First-principles data

SiO2 on Si(111), O atom (bonded to 2 Si at 1.60 Å with an angle of 134°; 3.0 Å from the defect's centre; 5.2 Å into the amorphous SiO2 from the other interface) at interstitial H (charge -1; 6.0 Å into the amorphous SiO2 from the interface) in a stack; r²SCAN ΔSCF on HSE06 geometries (remark: atoms' shifts narrowly missed their lab check; one small model of the interface); core-level O 1s binding-energy shift (relative to the same atom without the defect) -0.73 eV
the reaction Ru(CH3)Cp(CO)2* → RuCp(CO)2* + CH3* on Ru(0001) precovered with 10.1 H per nm², 1.59 nm² cell; harmonic transition-state theory on optB88-vdW//rev-vdW-DF2 (remark: the same calculation in rev-vdW-DF2 missed its lab check on clean surfaces' barriers; the search may have missed a lower arrangement of the layer; may be too fast, as any rise to the separated fragments isn't counted); log10 of the forward rate constant in s⁻¹ (200 °C) 8.4; log10 of the forward rate constant in s⁻¹ (300 °C) 9.2; log10 of the forward rate constant in s⁻¹ (400 °C) 9.8; log10 of the reaction probability per collision from the gas (300 °C, if the layer doesn't block it) 0.0
divanadium nitride (V2N) (P-31m, No. 162), vacancy-assisted K migration, occupying the V lattice site, associated with a missing V atom; PBEsol on r²SCAN geometries (remark: not checked against measurements); solute-vacancy binding energy (positive if they attract) 2.82 eV
reaction SiH3N(CH3)2* → SiH2N(CH3)2* + H* on Ni/Si-terminated NiSi(111) with 1.9 dmap (1-dimethylamino-2-propoxide) per nm² preadsorbed, 1.54 nm² cell, dmap: 1-dimethylamino-2-propoxide; optB88-vdW//rev-vdW-DF2 (remark: the same calculation in rev-vdW-DF2 missed its lab check on clean surfaces' barriers; an adsorbed state may be short-lived; the layer has a lower arrangement that the search missed); activation barrier from the adsorbed reactant 0.21 eV